According to DFT-HSE06, Mn2CaO4 (Fddd, no. 70) has a calculated band gap of 3.58 eV.
At the DFT-HSE06 level, CrTlO4 (Pnma, no. 62) shows a calculated band gap of 3.04 eV.
At the DFT-HSE06 level, Sr5Na2Cl12 (C2/m, no. 12) shows a calculated band gap of 6.08 eV.
According to DFT-r2SCAN, Gd4N2Se3 (C2/m) has a calculated band gap of 1.65 eV.
At the DFT-r2SCAN level, La2MgRh3Ga4 (P-4m2) shows a calculated band gap of 0.00 eV.
At the DFT-HSE06 level, Pb3BaS4 (Cmmm, no. 65) shows a calculated band gap of 1.36 eV.
At the DFT-HSE06 level, CsTlB2H8 (R-3m, no. 166) shows a calculated band gap of 5.63 eV.
According to DFT-HSE06, Mn2O3 (manganese(III) oxide) (P-1, no. 2) has a calculated band gap of 2.51 eV. As measured, it has a band gap of 0.45 eV (ζ, perovskite, direct).
According to DFT-HSE06, Hf2CeLiN4 (Cmcm, no. 63) has a calculated band gap of 0.00 eV.
According to DFT-HSE06, PtP2O6F2 (P-3) has a calculated band gap of 4.42 eV.
At the DFT-HSE06 level, Co2Ge3O8 (C2/m, no. 12) shows a calculated band gap of 3.74 eV.
According to DFT-HSE06, ordered Hg0.5Cd0.5Te (Cm, no. 8) has a calculated band gap of 0.72 eV.
At the DFT-HSE06 level, Sn2Co3CuS8 (Imm2, no. 44) shows a calculated band gap of 0.00 eV.
According to DFT-HSE06, MoSI (F-43m) has a calculated band gap of 1.71 eV.
According to DFT-HSE06, Sr2InTeO6 (P21/c) has a calculated band gap of 0.00 eV.
According to DFT-HSE06, SrSiF6 (Fm-3m) has a calculated band gap of 9.31 eV.